DFT results

LDA run on Sr8RuIr3 (Pm-3m) finished: electronic density of states near the Fermi level (within about 0.4 eV) = 0.721 states/eV per atom